Computed values

When N on the S site in zinc-blende ZnS is calculated with DFT-r2SCAN, the Q_Bader(N), q = -1 is -1.49 e. We ran CCSD(T) with measured sublimation enthalpies and rev-vdW-DF2's formation energy of the solid on the reaction Sc(MeCp)3(g) + 3/2 [AlCl3]2(g) + 3 H2(g) → Al3Sc(s) + 3 cyclo[C(CH2)CHCHCHCH](g) + 9 HCl(g) and found that its enthalpy change of the reaction at 298 K is 16.74 eV.